We ran DFT (r2SCAN) on Ag2RhF5 (Cmcm) and found that its strongest IR peak position is 489 1/cm, its IIR of the strongest band is 579 km/mol, its sum of infrared (IR) band intensities is 1733 km/mol and its largest ωLO among the polar modes is 565 1/cm.